Crystal	Case	Method	Remark	Result
amorphous InGaZnO4	O atom (bonded to 2 In, 1 Ga and 1 Zn; 3.54 Å from the defect) at an O vacancy (charge 0; the missing O was bonded to 2 In and 2 Ga; nearest metals In at 1.6 Å, Ga at 2.0 Å, Ga at 2.4 Å, In at 2.6 Å and Zn at 2.9 Å)	HSE06 on r²SCAN geometries	such values missed their lab check; a learned potential made the glass	¹⁷O NMR quadrupolar coupling parameter C_Q -1.88 MHz
amorphous In-Ga-Zn oxide (In:Ga:Zn = 2:1:2)	O atom (bonded to 2 In and 1 Zn; 3.45 Å from the defect) at an O vacancy (charge 0; the missing O was bonded to 2 In and 2 Zn; nearest metals Zn at 1.8 Å, In at 1.9 Å, Zn at 2.2 Å, In at 2.5 Å and In at 2.9 Å)	DFT (r2SCAN)	such values missed their lab check; a learned potential made the glass; it may ionize in a larger cell	¹⁷O NMR quadrupolar coupling parameter C_Q 3.89 MHz; η (EFG) 0.75
amorphous In2O3	O atom (bonded to 3 In; 3.52 Å from the defect) at an O vacancy (charge +2; the missing O was bonded to 3 In; nearest metals In at 2.1 Å, In at 2.1 Å, In at 2.3 Å, In at 3.5 Å and In at 3.6 Å)	LAK on r²SCAN geometries	such values missed their lab check; a learned potential made the glass; includes a lasting rearrangement of the glass	¹⁷O NMR quadrupolar coupling parameter C_Q 4.19 MHz
amorphous In-Ga-Zn oxide (In:Ga:Zn = 1:3:6)	O atom (bonded to 1 Ga and 3 Zn; 2.92 Å from the defect) at interstitial H (charge +1; as a hydroxyl; nearest metals Zn at 2.5 Å, Zn at 2.7 Å, In at 2.7 Å, Zn at 2.7 Å and Ga at 2.8 Å)	HSE06 on r²SCAN geometries	such values missed their lab check; a learned potential made the glass; includes a lasting rearrangement of the glass	¹⁷O NMR quadrupolar coupling parameter C_Q -2.61 MHz
amorphous 3:1:2 indium-gallium-zinc oxide	O atom (bonded to 2 In, 1 Ga and 1 Zn at 1.85 to 2.31 Å), undefected host, quenched structure no. 2	DFT (r2SCAN)	such values missed their lab check; a learned potential made the glass	¹⁷O NMR quadrupolar coupling parameter C_Q 2.44 MHz; η (EFG) 0.44
amorphous In-Ga-Zn oxide (In:Ga:Zn = 1:1:2)	O atom (bonded to 2 In and 2 Zn at 1.93 to 2.45 Å), defect-free, quenched sample 6	LAK on r²SCAN geometries	such values missed their lab check; a learned potential made the glass	¹⁷O NMR quadrupolar coupling parameter C_Q -3.26 MHz
amorphous 1:2:1 indium-gallium-zinc oxide	O atom (bonded to 1 In, 1 Ga and 1 Zn at 1.84 to 2.10 Å), undefected host, quenched structure no. 3	r²SCAN with semicore states	such values missed their lab check; a learned potential made the glass	¹⁷O NMR quadrupolar coupling parameter C_Q 5.47 MHz
amorphous 4:1:1 indium-gallium-zinc oxide	O atom (bonded to 4 In at 2.07 to 2.20 Å), undefected host, quenched structure no. 1	LAK on r²SCAN geometries	such values missed their lab check; a learned potential made the glass; the sign means little, as η is near 1	¹⁷O NMR quadrupolar coupling parameter C_Q 0.89 MHz
amorphous In-Zn oxide (In:Zn = 1:1)	O atom (bonded to 3 In; 2.72 Å from the defect) at an O vacancy holding one H (charge +1; as H on metal; the missing O was bonded to 4 In; nearest metals In at 2.1 Å, In at 2.2 Å, In at 2.8 Å, Zn at 3.2 Å and In at 3.2 Å)	LAK on r²SCAN geometries	such values missed their lab check; a learned potential made the glass; includes a lasting rearrangement of the glass	¹⁷O NMR quadrupolar coupling parameter C_Q 4.45 MHz
amorphous Ga2O3	O atom (bonded to 3 Ga; 3.91 Å from the defect) at an O vacancy (charge 0; the missing O was bonded to 3 Ga; nearest metals Ga at 1.3 Å, Ga at 1.7 Å, Ga at 2.4 Å, Ga at 3.3 Å and Ga at 3.7 Å)	LAK on r²SCAN geometries	such values missed their lab check; a learned potential made the glass	¹⁷O NMR quadrupolar coupling parameter C_Q 6.82 MHz
amorphous ternary oxide containing indium and zinc in a mole ratio of 1 to 3	O atom (bonded to 1 In and 3 Zn; 3.11 Å from the defect) at an O vacancy holding one H (charge +1; as H on metal; the missing O was bonded to 1 In and 3 Zn; nearest metals Zn at 1.9 Å, Zn at 2.0 Å, In at 2.3 Å, Zn at 2.4 Å and Zn at 3.1 Å)	LAK on r²SCAN geometries	such values missed their lab check; a learned potential made the glass	¹⁷O NMR quadrupolar coupling parameter C_Q -1.75 MHz